Computed values

PBEsol run on tetragonal Sc3Ni2Ga (P4/mmm) finished: density of states within about 0.2 eV of the Fermi level = 0.662 states/eV per atom, shear modulus (Hill average) = 52.41 GPa, Young's modulus (Hill average) = 135.1 GPa, elastic constant C11 = 174.1 GPa, elastic constant C12 = 70.88 GPa, elastic constant C13 = 79.59 GPa
mBEEF run on In2AlN2P (Imm2), (010) surface, 10.0 Å film finished: density of states within about 0.2 eV of the Fermi level = 0.101 states/eV per atom
r2SCAN run on orthorhombic ZrCoGe (Pnma), (001)-oriented surface, 7.1-Å-thick slab finished: density of states within about 0.2 eV of the Fermi level = 1.009 states/eV per atom
LDA run on BaY2Ag3 (P4/mmm) finished: density of states within about 0.2 eV of the Fermi level = 0.753 states/eV per atom
rev-vdW-DF2 run on TiIr5 (Cmmm) finished: density of states within about 0.2 eV of the Fermi level = 0.830 states/eV per atom
HSE06 run on rutile MoO2 (P42/mnm) finished: density of states within about 0.2 eV of the Fermi level = 0.081 states/eV per atom, spin polarisation near the Fermi level = 100 %
LDA run on tetragonal PdAg4Zn5 (P4/mmm), (101)-oriented surface, 6.0-Å-thick slab finished: density of states within about 0.2 eV of the Fermi level = 0.362 states/eV per atom
HSE12s run on hexagonal ScCoGe (P-62m), (10-10)-oriented surface, 11.0-Å-thick slab finished: density of states within about 0.2 eV of the Fermi level = 0.381 states/eV per atom
PBEsol run on cubic TaRuCoZn (F-43m), (110)-oriented surface, 12.7-Å-thick slab finished: density of states within about 0.2 eV of the Fermi level = 0.538 states/eV per atom
PBEsol run on rhombohedral Ga4BP4Sb (R3m), (11-20)-oriented surface, 5.7-Å-thick slab finished: density of states within about 0.2 eV of the Fermi level = 0.129 states/eV per atom
PBEsol run on GdCuGa3 (I4mm), (100) surface, 4.1 Å film (remark: doubtful) finished: density of states within about 0.2 eV of the Fermi level = 0.499 states/eV per atom
HSE06 run on monoclinic ordered Ba0.5Sr1.5Zn (C2/m), (110)-oriented surface, 12.8-Å-thick slab finished: density of states within about 0.2 eV of the Fermi level = 0.973 states/eV per atom
r2SCAN run on trigonal NiSe2 (P-3m1) finished: density of states within about 0.2 eV of the Fermi level = 0.436 states/eV per atom, mean Fermi velocity = 4.963 10⁵ m/s
HISS run on tetragonal IrCoGa2 (P4/mmm), (110)-oriented surface, 4.2-Å-thick slab finished: density of states within about 0.2 eV of the Fermi level = 0.337 states/eV per atom, spin polarisation near the Fermi level = -19.27 %, largest spin moment on one atom = 1.819 μB
r2SCAN run on tetragonal TiTaSb (I4/mmm), (001)-oriented surface, 14.3-Å-thick slab finished: density of states within about 0.2 eV of the Fermi level = 0.711 states/eV per atom
TM run on tetragonal WCo2Ni (I4/mmm) finished: density of states within about 0.2 eV of the Fermi level = 1.118 states/eV per atom, mean Fermi velocity = 2.270 10⁵ m/s